Crystal  Case  Theory  Remark  Quadrupole coupling C_Q of ¹⁷O [MHz]
low-density non-crystalline InGaZnO₄ (mass density 4.75 g/cm³)  O atom (bonded to 1 In and 2 Ga at 1.85 to 2.20 Å), undefected host, quenched structure no. 6  HSE06 on r2SCAN geometries  such values missed their lab check; a learned potential made the glass  5.41